Task: estimate the r²SCAN+rVV10 result for melt-quenched amorphous Sn$_{0.8}$Si$_{0.2}$O$_{2}$ (remark: a learned potential made the glass).
Answer: density 5.682 g/cm³, Young's modulus 107 GPa, mean coordination of the cations 5.46, mean bond length 2.001 Å and formation energy -1.94 eV/atom

Task: estimate the r²SCAN+rVV10 result for melt-quenched amorphous Al$_{0.7}$B$_{0.25}$Zr$_{0.05}$O$_{1.525}$ (remark: a learned potential made the glass).
Answer: density 3.090 g/cm³, Young's modulus 140 GPa, mean coordination of the cations 4.36, mean bond length 1.763 Å and formation energy -3.08 eV/atom

Task: estimate the r²SCAN+rVV10 result for amorphous Ta83Al10Hf7 oxide (remark: a learned potential made the glass).
Answer: density 7.378 g/cm³, Young's modulus 99.1 GPa, mean coordination of the cations 5.50, mean bond length 1.952 Å and formation energy -3.07 eV/atom

Q: What does r²SCAN+rVV10 give for amorphous Al51Y31Hf18 oxynitride with 24% N (remark: a learned potential made the glass)?
A: The density is 5.234 g/cm³, the Young's modulus is 143 GPa, the mean coordination of the cations is 5.20, the mean bond length is 2.074 Å and the formation energy is -3.01 eV/atom.